{"formula": "Co₅ZnAl₄ (001) surface", "sg": "P4/mmm, no. 123", "xc": "r2SCAN", "E_ad of O using r²SCAN [eV]": -1.13, "E_ad of N using r²SCAN [eV]": -1.48, "nitrogen adsorption energy minus oxygen adsorption energy with the r2SCAN meta-GGA functional [eV]": -0.35}
{"formula": "KSc₆Te₆Se₃", "sg": "P3̄1m, no. 162", "xc": "r²SCAN+rVV10", "formation energy per atom [eV atom⁻¹]": -1.57}
{"formula": "BeB2ON2", "sg": "Cmc21", "xc": "DD-RSH-CAM", "calculated bandgap difference (lowest direct − fundamental, DD-RSH-CAM) [eV]": 0.00}
{"formula": "In3AlP4", "sg": "P-43m", "xc": "r2SCAN", "bulk elastic modulus [GPa]": 74}
{"formula": "KGaPo2", "sg": "I4/mcm", "xc": "HSE06", "formation energy per atom [eV atom⁻¹]": -0.65}
{"formula": "Sb2O(SO4)(TeO3)", "sg": "P-1", "xc": "G0W0 with the Bethe-Salpeter equation (from r²SCAN)", "remark": "estimated for the indirect exciton, with the direct one at 4.92 eV", "calculated optical gap E_opt from G_0W_0 plus the Bethe-Salpeter equation [eV]": 4.70}
{"formula": "Sc₂Zr₇N₁₀", "sg": "P6₃/mmc, no. 194", "xc": "r2SCAN", "shear modulus [GPa]": 128, "Young's modulus of elasticity [GPa]": 323}
{"formula": "NiGaGe (011̄2) surface", "sg": "R3̄m, no. 166", "case": "spin polarization neglected", "xc": "r2SCAN", "specific surface energy [J/m^2]": 1.07}
{"formula": "SnTe₃", "sg": "C2/m, no. 12", "xc": "r²SCAN+rVV10", "formation energy per atom [eV atom⁻¹]": -0.06}
{"formula": "RhPdAl₂ (100) surface", "sg": "Pmma, no. 51", "xc": "r2SCAN", "specific surface energy [J/m^2]": 1.49}
{"formula": "SrTh₃RuS₃", "sg": "Pm3̄m, no. 221", "xc": "r²SCAN+rVV10", "formation energy per atom [eV atom⁻¹]": -1.71}
{"formula": "BiIn₃S₆", "sg": "C2/m, no. 12", "xc": "G₀W₀@r²SCAN", "calculated E_g (G0W0) [eV]": 1.93}
{"formula": "Ba₄Bi₂Se", "sg": "I4̄2d, no. 122", "xc": "DD-r²SCANH with spin-orbit coupling", "calculated energy band gap [eV]": 1.15}
{"formula": "TaNb₂O₇F", "sg": "Pmmn, no. 59", "xc": "r2SCAN", "bulk elastic modulus [GPa]": 147}
{"formula": "Na₂Mg₂NiGa₄Al₁₈Ti₂O₄₁", "sg": "C2/m, no. 12", "xc": "r2SCAN", "formation energy per atom [eV atom⁻¹]": -3.00}
{"formula": "Nb₁₆InPbSi₆C₈", "sg": "P6̄2m, no. 189", "xc": "r2SCAN", "net spin moment [μB per atom]": 0.00}
{"formula": "TiTaN₂", "sg": "P4/mmm, no. 123", "xc": "r2SCAN", "formation energy per atom [eV atom⁻¹]": -1.50}
{"formula": "Fe₂Cr₂O₉", "sg": "C2/c, no. 15", "xc": "r²SCAN+U+rVV10", "shear modulus [GPa]": 10, "Young's modulus of elasticity [GPa]": 22}
{"formula": "NbCu₂Au₁₅In₂", "sg": "Pm, no. 6", "xc": "HSE06", "ρ [g cm⁻³]": 16.29, "decomposition energy ΔE_d (compound minus competing phases) [meV atom⁻¹]": 18}
{"formula": "chalcopyrite BeSiN2", "sg": "I-42d", "xc": "r2SCAN", "bulk elastic modulus [GPa]": 238}
{"formula": "CoIr₇Au", "sg": "P3̄m1, no. 164", "xc": "r2SCAN", "net spin moment [μB per atom]": 0.00}
{"formula": "Mg₁₁CdSb₆N₁₈", "sg": "P1, no. 1", "xc": "r2SCAN", "ρ [g cm⁻³]": 4.59, "decomposition energy ΔE_d (compound minus competing phases) [meV atom⁻¹]": 31, "cohesive energy (E_coh) [eV atom⁻¹]": 3.83}
{"formula": "Sc₄TeS₂", "sg": "Cmcm, no. 63", "xc": "r2SCAN", "formation energy per atom [eV atom⁻¹]": -1.59}
{"formula": "LaFe₉Si₄ (112) surface", "sg": "I4/mcm, no. 140", "xc": "r2SCAN", "specific surface energy [J/m^2]": 1.97}